DFT results

Task: estimate the DD-PBE0 on HSE06 geometries result for Ga on Si's site next to a vacancy of C in 4H-SiC (P63mc) (4H polytype, charge 0, spin 1/2, on the hexagonal site of Si and the quasi-cubic site of C, about Cs symmetry, nucleus: Ga with 3 C at 1.98 to 2.00 Å, part of the defect, 3.11 Å from the atom with the most spin) (remark: rough, as it's sensitive to the k-mesh; the isotropic part lacks core polarization).
Answer: ⁶⁹Ga isotropic hyperfine coupling -48.2 MHz and dipolar hyperfine coupling T(⁶⁹Ga) (A∥ = A_iso + 2T) -2.94 MHz

Q: What does DD-PBE0 on HSE06 geometries give for the complex formed by a Ca-for-Ga substitution and a Mn-for-Ga substitution in GaN (charge 0, spin 3/2, about Cs symmetry, nucleus: Ga with 4 N at 1.89 to 2.03 Å, 3.3 Å from the atom with the most spin, mean of 2 alike) (remark: the isotropic part lacks core polarization)?
A: The ⁶⁹Ga isotropic hyperfine coupling is 24.9 MHz and the dipolar hyperfine coupling T(⁶⁹Ga) (A∥ = A_iso + 2T) is 1.48 MHz.

Task: estimate the HSE06 hybrid DFT result for In on Ga's site next to a vacancy of Ga in beta-Ga2O3 (C2/m) (charge -1, spin 1, on the Ga site with 4 O at a mean 1.84 Å and the Ga site with 6 O at a mean 2.00 Å, about Cs symmetry, nucleus: Ga with 6 O at 1.92 to 2.10 Å, 8.52 Å from the atom with the most spin, mean of 2 alike) (remark: the isotropic part lacks core polarization).
Answer: ⁶⁹Ga isotropic hyperfine coupling -43.9 MHz and dipolar hyperfine coupling T(⁶⁹Ga) (A∥ = A_iso + 2T) -0.21 MHz

Task: estimate the r2SCAN on HSE06 geometries result for the complex formed by an O-for-As substitution and a Te-for-As substitution in GaAs (charge +1, spin 1/2, about C1 symmetry, nucleus: Ga with 3 As at 2.46 Å, with the most spin) (remark: this charge is never the stable one; the isotropic part lacks core polarization; in a test radical the isotropic part was over 25% off the all-electron value).
Answer: ⁶⁹Ga isotropic hyperfine coupling 1601 MHz and dipolar hyperfine coupling T(⁶⁹Ga) (A∥ = A_iso + 2T) 75.1 MHz

Task: estimate the HSE06 hybrid DFT result for the complex formed by a Cl-for-O substitution and a Ga-for-Al substitution in alpha-Al2O3 (charge 0, spin 1/2, about C1 symmetry, nucleus: Ga with 3 O at 1.90 to 2.03 Å and 1 Cl at 2.43 Å, part of the defect and with the most spin) (remark: this charge is never the stable one; the isotropic part lacks core polarization).
Answer: ⁶⁹Ga isotropic hyperfine coupling 8755 MHz and dipolar hyperfine coupling T(⁶⁹Ga) (A∥ = A_iso + 2T) 6.28 MHz

Q: What does PBEsol on HSE06 geometries give for a Ga antisite on the P site in GaP (charge -1, spin 1/2, about Cs symmetry, nucleus: Ga with 1 Ga at 2.35 Å and 3 P at 2.37 to 2.38 Å, 2.35 Å from the atom with the most spin) (remark: the isotropic part lacks core polarization)?
A: The ⁶⁹Ga isotropic hyperfine coupling is -48.0 MHz and the dipolar hyperfine coupling T(⁶⁹Ga) (A∥ = A_iso + 2T) is 0.17 MHz.

Task: estimate the DD-PBE0 on HSE06 geometries result for the complex formed by a Ga-for-Zr substitution and a N-for-O substitution in m-ZrO2 (charge +1, spin 1/2, on the O site with 3 Zr at a mean 2.09 Å, about C1 symmetry, nucleus: Ga with 4 O at 1.85 to 2.17 Å and 1 N at 1.93 Å, part of the defect, 1.93 Å from the atom with the most spin) (remark: this charge is never the stable one; the isotropic part lacks core polarization).
Answer: ⁶⁹Ga isotropic hyperfine coupling -111 MHz and dipolar hyperfine coupling T(⁶⁹Ga) (A∥ = A_iso + 2T) 2.27 MHz